Computed values

With mBEEF, we obtain for the Zr-Ag-Al-Ga compound Zr$_2$Ag$_2$AlGa (space group P$\bar{6}$m2) (remark: doubtful: it includes the strain energy of another functional's geometry) an energy of mixing from ZrAgAl and ZrAgGa in the P-6m2 structure of -1.238 meV/atom.